r²SCAN predicts that BiRh<sub>3</sub>O<sub>6</sub> in Cmmm has an RMS atomic displacement (O, a axis, 298 K) of 0.066 Å, a √⟨u_b²⟩ of O at 298 K of 0.067 Å and a root-mean-square displacement of oxygen along the c axis at 298 K of 0.072 Å.